First-principles data

When Ga2MnSe4 (I-42m, No. 121) is calculated with r²SCAN shifted to the HSE06 gap, the refractive index at 589 nm (E ⊥ c) is 2.78 and the refractive index at 589 nm for light polarized along c is 2.82.
We ran r²SCAN+rVV10 shifted to the HSE06 gap on SnBiNa2Br8 (P2/m, No. 10) and found that its principal index of refraction at λ = 589 nm with vibration direction 39° from c is 1.89, its n (E ∥ b, λ = 589 nm) is 2.25 and its 589 nm refractive index along an indicatrix axis inclined at 36° to a is 2.32.